Calculated properties

Q: What does SevenNet-l3i5 (machine-learned potential) give for CrFeSi2 (P21) (+3% uniaxial deformation along [100], cell otherwise fixed)?
A: The energy relative to the unstrained cell is 8.475 meV/atom and the uniaxial stress, positive in tension is 7.533 GPa.

Q: What does HSE06@PBE give for ordered ZrS1.5Se0.5 (P3m1)?
A: The calculated band gap is 1.36 eV.